First-principles data

According to HSE06 on r²SCAN geometries, SnO2 (P42/mnm) heavily doped with I to 1.7×10²¹ cm⁻³ (3.12% substitution of O) (neutral dopant superlattice, lattice fixed at the undoped r2SCAN value, Cs site, without SOC) (remark: this method missed its lab check; the host is distorted throughout the cell; another form is close in energy, and other methods may prefer it) has a m*_opt (electrons) of 0.450 m_e and an unscreened Drude plasma energy of 2.30 eV.
According to r²SCAN on r²SCAN+rVV10 geometries, 2H-MoSe2 (P63/mmc) with Cl on 1.56% of the Se sites (5.0×10²⁰ cm⁻³) (bulk layered crystal, periodic array of neutral dopants, at the undoped r2SCAN+rVV10 lattice, site symmetry 3m, no spin-orbit coupling) (remark: the same calculation in HSE06 missed its lab check; another form is close in energy, and other methods may prefer it; the mass is rough, as the band is strongly mixed; the sampled k-points may miss some valleys) has a m*_opt (electrons) of 0.739 m_e and an unscreened Drude plasma energy of 0.970 eV.
According to DFT-r2SCAN, MgZnO2 (Pmc21) with Sb on 6.25% of the Zn sites (1.3×10²¹ cm⁻³) (ordered alloy, periodic array of neutral dopants, at the undoped r2SCAN lattice, site symmetry m, no spin-orbit coupling) (remark: the same calculation in HSE06 missed its lab check; another form is close in energy, and other methods may prefer it; the mass is rough, as the band is strongly mixed) has a m*_opt (electrons) of 0.654 m_e and an unscreened Drude plasma energy of 1.67 eV.
According to TASK on r²SCAN geometries, GaN (space group P63mc) doped with 1.2×10²¹ cm⁻³ Cl (2.78% of the N sublattice) (neutral dopants in a periodic supercell, undoped r2SCAN lattice parameters, without SOC) (remark: the same calculation in HSE06 missed its lab check) has a m*_opt (electrons) of 0.624 m_e and an unscreened Drude plasma energy of 2.32 eV.
At the DFT-r2SCAN level, wurtzite CdS (P63mc) with Al on 6.25% of the Cd sites (1.2×10²¹ cm⁻³) (periodic array of neutral dopants, at the undoped r2SCAN+rVV10 lattice, no spin-orbit coupling) (remark: the same calculation in HSE06 missed its lab check) shows a m*_opt (electrons) of 0.517 m_e and an unscreened Drude plasma energy of 1.83 eV.
At the HSE06 on r²SCAN geometries level, cubic SiC (3C, F-43m) with 3.12% of the silicon atoms replaced by selenium (1.5×10²¹ cm⁻³) (periodically repeated neutral impurity with -43m point symmetry, at the pure host's r2SCAN lattice constants, SOC not included) (remark: this method missed its lab check; another form is close in energy, and other methods may prefer it; the mass is rough, as the band is strongly mixed) shows a m*_opt (electrons) of 0.476 m_e and an unscreened Drude plasma energy of 2.96 eV.
According to HSE06 on r²SCAN geometries, ZnO (P63mc) with Bi on 6.25% of the Zn sites (2.6×10²¹ cm⁻³) (periodic array of neutral dopants, at the undoped r2SCAN lattice, no spin-orbit coupling) (remark: this method missed its lab check; the mass is rough, as the band is strongly mixed) has a m*_opt (electrons) of 0.681 m_e and an unscreened Drude plasma energy of 2.31 eV.